{"compound": "10H-SiC", "space_group": "P3m1", "system": "-2% uniaxial strain along [0001]", "method": "GLLB-SC", "calculated lowest direct band-gap energy E_dir [eV]": 4.391, "measured": "unstrained SiC (cubic, F-43m): smallest direct gap 6.0 eV (300 K)"}
{"compound": "KGaSTe", "space_group": "R3m", "method": "PBEsol", "enthalpy of formation [eV atom⁻¹]": -0.64}